Calculated properties

r²SCAN predicts that CaY2TiO6 (R3) (on the lattice of CaIn2TiO6) has an average nearest-neighbor distance of 2.027 angstrom and an Y-site bond length averaged over the 6 nearest neighbours of 2.253 angstrom. r²SCAN predicts that Mg5Li (P-62m) (on the lattice of Mg5Zn) has an average nearest-neighbor distance of 3.051 angstrom and a Li-site bond length averaged over the 12 nearest neighbours of 3.073 angstrom.